Computed values

According to DFT-r2SCAN, Rh2CuBe3 [P-3m1, No. 164] has a magnetic moment of 0.00 μ_B/atom.
At the r2SCAN+rVV10 level, Ag2TeCl6 [P-31m, No. 162] shows a magnetic moment of 0.00 μ_B/atom.
According to HSE06+D3, AgZrIO6 [P312, No. 149] has a magnetic moment of 0.00 μ_B/atom.
At the r2SCAN+rVV10 level, BeNi2O5 [P3m1, No. 156] shows a magnetic moment of 0.00 μ_B/atom.
At the r2SCAN+U level, MnFeAsO6 [P42nm, No. 102] shows a magnetic moment of 0.00 μ_B/atom.
According to r2SCAN+D4, CN2S2Cl [P21/c] has a magnetic moment of 0.00 μ_B/atom.
At the DFT-r2SCAN level, Ba2SrWO6 [R-3] shows a magnetic moment of 0.00 μ_B/atom.
At the DFT-r2SCAN level, LaYCu2Se4 [P3m1, No. 156] shows a magnetic moment of 0.00 μ_B/atom.
At the r2SCAN+D4 level, Au3IrI6 [P312, No. 149] shows a magnetic moment of 0.00 μ_B/atom.
At the DFT-r2SCAN level, SmAl3Ge [I4mm, No. 107] (remark: 4f moments left out) shows a magnetic moment of 0.00 μ_B/atom.
At the r2SCAN+rVV10 level, Hf2Zr3P2Te4 [R-3m, No. 166] shows a magnetic moment of 0.00 μ_B/atom.
According to r2SCAN+D4, demicheleite-(I) (BiSI) [Pnma] has a magnetic moment of 0.00 μ_B/atom.
According to DFT-r2SCAN, brucite-type cobaltous hydroxide (remark: the magnetic order is undecided) has a magnetic moment of 0.00 μ_B/atom.
According to DFT-r2SCAN, CdSbS2Br [C2/m, No. 12] has a magnetic moment of 0.00 μ_B/atom.
At the DFT-r2SCAN level, Li2ZnO2 [I-42d, No. 122] shows a magnetic moment of 0.00 μ_B/atom.
According to DFT-r2SCAN, Ni3HgGeS2 [R-3m] has a magnetic moment of 0.00 μ_B/atom.
According to DFT-r2SCAN, Ba2MnTcO6 [P63mc, No. 186] has a magnetic moment of 0.00 μ_B/atom.
According to r2SCAN+rVV10, CaZn [Cmcm] has a magnetic moment of 0.00 μ_B/atom.
At the r2SCAN+rVV10 level, RbKGe2Cl6 [R3, No. 146] shows a magnetic moment of 0.00 μ_B/atom.
At the DFT-PBE level, KNb4O5F [P4/mmm, No. 123] shows a magnetic moment of 0.00 μ_B/atom.
At the DFT-r2SCAN level, La2Ni2O5 [C2/c, No. 15] shows a magnetic moment of 0.00 μ_B/atom.
According to DFT-PBE, VOs3 [P63/mmc, No. 194] has a magnetic moment of 0.00 μ_B/atom.
According to DFT-r2SCAN, CaLaSn [P63/mmc] has a magnetic moment of 0.00 μ_B/atom.
According to DFT-r2SCAN, Ni2MnSn [P4/mmm, No. 123] has a magnetic moment of 1.14 μ_B/atom. Experimentally, Ni2MnSn (phase not stated) has a saturation moment per atom of 1.01 μB (10 K).
According to r2SCAN+U, CrSiO3 [Pnma] has a magnetic moment of 0.00 μ_B/atom.
At the r2SCAN+rVV10 level, NaCaCl3 [Imm2, No. 44] shows a magnetic moment of 0.00 μ_B/atom.
According to DFT-r2SCAN, BaHfSiO5 [P-1, No. 2] has a magnetic moment of 0.00 μ_B/atom.
According to r2SCAN+U, K5Ni2F12 [P4/m, No. 83] (remark: the magnetic order is undecided) has a magnetic moment of 0.00 μ_B/atom.
According to DFT-r2SCAN, CrSeCl [P3m1, No. 156] (remark: the magnetic order is undecided) has a magnetic moment of 1.00 μ_B/atom.
According to r2SCAN+D4, p-chloranil (C6O2Cl4) has a magnetic moment of 0.00 μ_B/atom.
According to PBE+U, CrVF5 [C2/c, No. 15] has a magnetic moment of 0.00 μ_B/atom. Experiment gives it a saturation moment per atom of 0.123 μB.
At the r2SCAN+rVV10 level, ScUS3 [Cmcm, No. 63] shows a magnetic moment of 0.00 μ_B/atom.